First-principles data

According to PET-MAD-S 1.6 (machine-learned potential), neutral Vac(Si) (next to 5 Si, 3 Ti and 2 V) in V2TiSi6 in C222 (36-atom cell, from the pure elements) has a formation energy of 2.04 eV.
At the optB88-vdW level, As(Ge) (next to 3 In) in In2Ba3Ge4 in C2/m (1 in 12) (remark: doubtful: it includes the strain energy of another functional's geometry) shows a substitution energy of -0.59 eV.
At the DFT-PBEsol level, neutral O(i) in Pt5S5Se4Te in P3m1 (45-atom cell, from the pure elements) (remark: doubtful: it includes the strain energy of another functional's geometry) shows a formation energy of -1.29 eV.
At the DFT-r2SCAN level, the (10-10) face of LiF2H in R-3m (4.3 Å film) shows a computed smallest direct gap of 6.048 eV.
At the r2SCAN+rVV10 level, a two-dimensional crystal of CoMg2Br6 in P-31m (1 layer) shows an electron effective mass of 3.17 electron masses.
According to DFT-r2SCAN, Dy(Y) in IrY6O12 in R-3 (1 in 12) has a net spin moment of the cell of 11 μB and a largest spin moment on one atom of 5.019 μB.
At the EV93 level, Hg(In) in wolframite indium orthotantalate (1 in 8) shows a net spin moment of the cell of 0.997 μB and a largest spin moment on one atom of 0.205 μB.
At the DFT-r2SCAN level, the (11-20) face of Mo3W4 in R3m (8.9 Å film) shows a mean distance to the nearest neighbour of 2.670 Å, a distance between the film's outermost nuclei of 6.593 Å and a shortest distance between two atoms of 2.658 Å.
According to DFT-PBEsol, neutral Hf(Ti) in Ti2WHfO8 in Cmmm (24-atom cell, from the pure elements) has a formation energy of -0.73 eV.
At the DFT-PBEsol level, AuRhGeSe4 in Imma shows a formation energy of -0.30 eV per atom.
At the BLYP level, Al3ScCu4Sr4N4 in I4mm shows a density of states within about 0.4 eV of the Fermi level of 0.269 states/eV per atom.
According to DFT-r2SCAN, neutral V(Ti) in Ti3Zr3Ge2P in P-62m (27-atom cell) has a density of states within about 0.4 eV of the Fermi level of 0.668 states/eV per atom.
At the DFT-PBEsol level, Ag2FeLa5 in Pbam shows a volume of 28.2 Å³ per atom.
According to HISS, the (10-10) surface of Fe7GaAl4 in P-3m1 (10.5 Å film) (remark: doubtful: it includes the strain energy of another functional's geometry) has a surface energy of 1.73 J/m².
At the DFT-PBEsol level, PbZnSe2 in P4/mmm shows a transverse speed of sound in a polycrystal of 1.892 km/s and an elastic Debye temperature of 218.8 K.
According to mBEEF, In2Y7Se3 in C2/m has a density of states within about 0.4 eV of the Fermi level of 0.761 states/eV per atom.